Calculations on the band of the antisymmetric C-H stretch of CH3 bonded to Si (6 modes per cell) at the reacting site after the step O-H* + SiMe3(NMe2) → O-SiMe3* + HNMe2 on dried a-SiO2 with strained, exposed Si and 1.4 × 10¹⁴ free OH groups per cm² (in-plane cell area of 1.5 nm²) with rev-vdW-DF2 (remark: one small patch, and a learned potential made the glass; the product may have lower forms) yield a d_avg of the bonds involved in the stretching mode of 1.103 Å.
With PBEsol ΔSCF on r²SCAN+rVV10 geometries, we obtain for a C atom (in CO; bonded to O, and to Ru of the surface) of the adsorbed product of the step Ru(dmbd)(CO)3 → Ru(dmbd)(CO)2* + CO* (dmbd = 2,3-dimethylbutadiene) on (0001) face of ruthenium with 25% of its hcp hollows filled by oxygen in a 2×2 superstructure (coverage = 0.99/nm2) (remark: not checked against measurements; the product may have lower forms) a chemical shift ΔE_b of the C 1s photoelectron line, aligned to vacuum by adding the pre-adsorption work function and referred to C attached to O and Ru in gas-phase Ru(dmbd)(CO)3 of -2.04 eV.
Calculations on an O atom (bonded to 1 In, 2 Ga and 1 Zn; 2.62 Å from the defect) at interstitial H (charge -1; as H on metal; nearest metals Zn at 1.8 Å, In at 1.9 Å, Ga at 2.6 Å, Zn at 2.7 Å and Ga at 3.4 Å) in low-density amorphous InGaZnO4 (5.53 g/cm³) with HSE06 on r²SCAN geometries (remark: such values missed their lab check; a learned potential made the glass; usually not the lowest form at this charge; the sign means little, as η is near 1) yield a ¹⁷O NMR quadrupolar coupling parameter C_Q of -2.85 MHz.
Calculations on the reaction O-H* + ZnEt2 → O-ZnEt* + C2H6 (first ligand exchange) on hydroxylated monoclinic HfO2(001) with 7.6×10¹⁴ cm⁻² bridging OH groups (A = 1.06 nm² per surface cell) with transition-state theory on RPBE//r²SCAN+rVV10 (remark: r2SCAN+rVV10 missed its lab check on barriers) yield a decadic logarithm of the rate per available site in 1/s, from the gas phase over the barrier, at 1 Torr and 100 °C of -12.8, a decadic logarithm of the rate per available site in 1/s, from the gas phase over the barrier, at 1 Torr and 200 °C of -10.2, a decadic logarithm of the rate per available site in 1/s, from the gas phase over the barrier, at 1 Torr and 300 °C of -8.4 and a decadic logarithm of the rate per available site in 1/s, from the gas phase over the barrier, at 1 Torr and 400 °C of -7.2.
Calculations on the reaction Si2H6(g) → Si2H5* + H* (dissociative adsorption) at two neighbouring top atoms (bare Si and bare Si) on otherwise H-terminated Si(111) (A = 1.15 nm² per surface cell) with HSE06-D3(BJ)//r²SCAN+rVV10 (remark: r2SCAN+rVV10 missed its lab check on barriers; the saddle may be that of another motion) yield an E_a from the adsorbed state of 0.07 eV, an apparent barrier referenced to separated reactants of -0.38 eV, a reverse activation energy of 2.44 eV and an energetic span of the reaction path (largest rise from any state to a later one) of 0.07 eV.
Calculations on polar orthorhombic Hf0.5Zr0.5O2 whose cation sites are 6.25% La and 3.12% Si, with 1.56% of the O sites vacant to compensate (fully relaxed, one Zr15Hf14La2SiO63 SQS, uniform shift-across (SA) switching path through Pbcm, O passing through the cation planes) with r²SCAN+rVV10 (remark: not checked against measurements; includes an atom's hop to another site) yield an activation barrier for ferroelectric switching of 140.4 meV per formula unit, an energy of the switched state referenced to the as-built state, dopants staying on the same sites of 20.7 meV per formula unit and a spontaneous polarization P_s (half the switched charge along c) of 70.1 μC cm⁻².
With DFT (r2SCAN), we obtain for interstitial Zn in FeSi-type RuSi [P213] (remark: the spin is unsure; a lower state may be missing) an unpaired-electron count n_unp at a net charge of +2 of 0.0, an unpaired-electron count n_unp at a net charge of +1 of 1 and a local magnetic moment on the Zn atom in charge state +1, within its PAW sphere of 0.00 μ_B.
With transition-state theory on r²SCAN+rVV10, we obtain for the reaction [C5H4N]* + Hf(NEtMe)4 → NEtMe* + [C5H4N]Hf(NEtMe)3* (Hf(NEtMe)4 = tetrakis(ethylmethylamido)hafnium) at a full inhibitor layer of pyridine (bound by pyridine → C5H4N* + ½ H2; 4.7 per nm²), less one molecule per cell, on bare W(110) (1.48 nm² cell, gas at 10 Pa) (remark: not checked against measurements; from a constrained structure, not a true saddle; with estimated vibrations) a log10 of the prefactor of the reaction from the adsorbed state in s⁻¹ at 250 °C of 9.4 and a log10 of the first-order rate constant for reaction of the adsorbed species, in s⁻¹, at 250 °C of -11.7.